According to r2SCAN+rVV10, ThNi$_{2}$(10$\bar{1}$1) on top of CrB(010) has a work of interfacial separation of 4.03 J/m2, a shortest interatomic distance across the interface of 2.12 Å and a junction contact potential of -0.82 eV.
According to r2SCAN+rVV10 with HSE06 band edges, NdRhO$_{3}$(100)/LuNiSb(110) (remark: 4f levels left out) has an E$_{v}$(NdRhO$_{3}$) - E$_{v}$(LuNiSb) of -1.34 eV and an E$_{c}$(NdRhO$_{3}$) - E$_{c}$(LuNiSb) of 0.58 eV.
At the r2SCAN+rVV10 with HSE06 band edges level, BaAgSb(10$\bar{1}$0)/CdZnTe$_{2}$(100) [zincblende (110)] shows an E$_{v}$(BaAgSb) - E$_{v}$(CdZnTe$_{2}$) of 1.16 eV and an E$_{c}$(BaAgSb) - E$_{c}$(CdZnTe$_{2}$) of -0.01 eV.
At the r2SCAN+rVV10 level, BaMgF$_{4}$(010) on top of BiFeO$_{3}$(11$\bar{2}$0) shows a work of interfacial separation of 0.75 J/m2, a shortest interatomic distance across the interface of 2.35 Å and an interface dipole potential of 0.21 eV.
According to r2SCAN+rVV10 with HSE06 band edges, BiNbO$_{4}$(110)/LaNbO$_{4}$(110) has an E$_{v}$(BiNbO$_{4}$) - E$_{v}$(LaNbO$_{4}$) of 0.07 eV and an E$_{c}$(BiNbO$_{4}$) - E$_{c}$(LaNbO$_{4}$) of -1.05 eV.
At the r2SCAN+rVV10 with HSE06 band edges level, SrTa$_{2}$O$_{6}$(100)/MgSe(100) shows an E$_{v}$(SrTa$_{2}$O$_{6}$) - E$_{v}$(MgSe) of -3.64 eV and an E$_{c}$(SrTa$_{2}$O$_{6}$) - E$_{c}$(MgSe) of -1.37 eV.
At the r2SCAN+rVV10 level, Fd-3m NdPt2(110) on P-3m1 Ag2F(10-10) shows a work of interfacial separation of 2.75 J/m2, a shortest interatomic distance across the interface of 2.23 Å and a junction contact potential of -1.99 eV.
At the HSE06 + SOC level, the Hg$_{x}$Mg$_{1-x}$Te (x = 0.625)/CdTe interface grown on CdTe(001) shows an E$_{c}$(CdTe) - E$_{c}$(Hg$_{0.625}$Mg$_{0.375}$Te) of 0.398 eV, an E$_{v}$(Hg$_{0.625}$Mg$_{0.375}$Te) - E$_{v}$(CdTe) of 0.101 eV, a calculated E$_{g}$(Hg$_{0.625}$Mg$_{0.375}$Te) of 0.767 eV and a calculated E$_{g}$(CdTe) of 1.266 eV.
According to r²SCAN, CaTa on amorphous ZrO2 (remark: a learned potential made the glass; this method failed a lab check: effective work function on HfO₂) has an effective metal work function of 3.562 eV.
At the r2SCAN+rVV10 level, ZrSi$_{2}$(021) on top of ThS$_{2}$(001) shows a shortest interatomic distance across the interface of 2.20 Å and an interface dipole potential of 1.03 eV.
At the HSE06 level, CdSnP$_{2}$(110)/CuAlTe$_{2}$(110) (remark: not checked against measurements) shows an E$_{v}$(CdSnP$_{2}$) - E$_{v}$(CuAlTe$_{2}$) of -0.38 eV and an E$_{c}$(CdSnP$_{2}$) - E$_{c}$(CuAlTe$_{2}$) of -1.29 eV.
At the r2SCAN+rVV10 level, CoSn(0001) on top of WSi$_{2}$(110) shows a work of interfacial separation of 4.50 J/m2, a shortest interatomic distance across the interface of 2.33 Å and a junction contact potential of 0.41 eV.
According to r2SCAN+rVV10, ZrB$_{12}$(100) on top of Ni$_{3}$S$_{2}$(21$\bar{3}$1) has a work of interfacial separation of 2.05 J/m2, a shortest interatomic distance across the interface of 1.91 Å and a junction contact potential of -1.15 eV.
At the HSE06 + SOC level, Al0.0625Ga0.9375P/Al0.6875Ga0.3125As0.4375P0.5625 on GaAs0.0625P0.9375(001) shows an E$_{c}$(Al$_{0.6875}$Ga$_{0.3125}$As$_{0.4375}$P$_{0.5625}$) - E$_{c}$(Al$_{0.0625}$Ga$_{0.9375}$P) of -0.337 eV, an E$_{v}$(Al$_{0.0625}$Ga$_{0.9375}$P) - E$_{v}$(Al$_{0.6875}$Ga$_{0.3125}$As$_{0.4375}$P$_{0.5625}$) of 0.019 eV, a calculated E$_{g}$(Al$_{0.0625}$Ga$_{0.9375}$P) of 2.200 eV and a calculated E$_{g}$(Al$_{0.6875}$Ga$_{0.3125}$As$_{0.4375}$P$_{0.5625}$) of 1.882 eV.
According to r2SCAN+rVV10, P-3m1 Ta2C(01-11) on I4/mcm Mo5Si3(101) has a work of interfacial separation of 4.62 J/m2, a shortest interatomic distance across the interface of 2.13 Å and a junction contact potential of 0.00 eV.
At the r2SCAN+rVV10 level, Fm-3m ZrN(100) on Fd-3m LuIr2(100) shows a work of interfacial separation of 2.83 J/m2, a shortest interatomic distance across the interface of 2.06 Å and a junction contact potential of -2.76 eV.
According to r2SCAN with HSE06 band edges, Re$_{3}$Ta on an a-SiO$_{2}$ substrate (remark: a learned potential made the glass; doubtful) has a Schottky barrier to the valence band of 4.982 eV.
At the r2SCAN with hybrid band edges level, the a-Be$_{0.5}$Zr$_{0.5}$O$_{1.09}$N$_{0.27}$/ML WS$_{2}$ interface (remark: a learned potential made the glass; this method failed its lab check) shows an E$_{c}$(Be$_{0.5}$Zr$_{0.5}$O$_{1.09}$N$_{0.27}$) - E$_{c}$(WS$_{2}$) of 1.713 eV and an E$_{v}$(WS$_{2}$) - E$_{v}$(Be$_{0.5}$Zr$_{0.5}$O$_{1.09}$N$_{0.27}$) of 0.813 eV.
According to r2SCAN+rVV10, R32 Ni3S2(21-31) on Cmc21 Si2N2O(110) has a shortest interatomic distance across the interface of 1.71 Å and an interface dipole potential of -0.42 eV.
According to r2SCAN+rVV10 with HSE06 band edges, I-42d CdSiAs2(110) on Pnma LaScO3(100) has an E$_{v}$(CdSiAs$_{2}$) - E$_{v}$(LaScO$_{3}$) of 3.05 eV and an E$_{c}$(CdSiAs$_{2}$) - E$_{c}$(LaScO$_{3}$) of -1.34 eV.
According to r2SCAN+rVV10, Co$_{2}$Si(101) on top of Mo$_{2}$B(101) has a work of interfacial separation of 5.32 J/m2, a shortest interatomic distance across the interface of 1.98 Å and a junction contact potential of 0.90 eV.
At the r2SCAN+rVV10 with HSE06 band edges level, cubic CdS(110)/Bi$_{2}$O$_{2}$Se(103) shows an E$_{v}$(CdS) - E$_{v}$(Bi$_{2}$O$_{2}$Se) of -0.67 eV.
According to r²SCAN, WIr3 on GaN(10-10) has an interface energy per unit area of 2.28 J/m2.
According to HSE06 + SOC, the In$_{0.125}$Al$_{0.625}$Ga$_{0.25}$N/GaN interface grown on GaN(0001) (remark: this method failed a lab check: barrier for holes) has an E$_{v}$(In$_{0.125}$Al$_{0.625}$Ga$_{0.25}$N) - E$_{v}$(GaN) of -0.261 eV.
At the r2SCAN+rVV10 level, Au(111) on top of Hf(0001) shows a work of interfacial separation of 3.78 J/m2, a shortest interatomic distance across the interface of 2.73 Å and a junction contact potential of 0.75 eV.
At the HSE06 level, zinc substituting for gallium at the Pd(001)/GaN(0001) interface (sheet concentration of 1.42×10¹⁴ atoms/cm²) (remark: the reference site may not be converged; a lone dopant may differ; an idealized interface; the same calculation in r2SCAN failed its lab check on Si and Ge) shows an interfacial segregation energy relative to bulk GaN of -1.19 eV.
At the r2SCAN+rVV10 level, scheelite-structured CaMoO$_{4}$(001) with an Au(111) overlayer shows a separation between the metal and substrate slabs of 2.59 Å.
At the r2SCAN+rVV10 level, LiPd(10$\bar{1}$1) on top of La$_{2}$Hf$_{2}$O$_{7}$(110) shows a shortest interatomic distance across the interface of 1.90 Å and an interface dipole potential of 0.75 eV.
According to r2SCAN+rVV10, MgSe$_{2}$(100) on top of cubic GaN(100) has a work of interfacial separation of 2.59 J/m2, a shortest interatomic distance across the interface of 2.06 Å and an interface dipole potential of -1.61 eV.
According to r2SCAN with HSE06 band edges, the Hf$_{2}$Cu/ZnO(000$\bar{1}$) interface (remark: this method failed its lab check) has a Schottky barrier to the conduction band of 0.15 eV and a Schottky barrier to the valence band of 2.35 eV.
At the r2SCAN+rVV10 level, TiAl(110) on top of Ni$_{3}$S$_{2}$(10$\bar{1}$1) shows a work of interfacial separation of 3.13 J/m2, a shortest interatomic distance across the interface of 2.31 Å and a junction contact potential of -0.53 eV.
According to r2SCAN with HSE06 band edges, Hf3Rh5 on In2AsP(001) (remark: this method failed its lab check) has a Schottky barrier to the conduction band of -0.06 eV and a Schottky barrier to the valence band of 0.81 eV.